formula	space group	method	result
As1 Fe1 Hf1	#62	r2SCAN meta-GGA	Neel temperature 456 K; lowest magnon velocity 16 km/s
Co2 Rh1 V1	#123	r2SCAN + spin-orbit coupling	Rh orbital moment for magnetization along the a axis 0.010 Bohr magnetons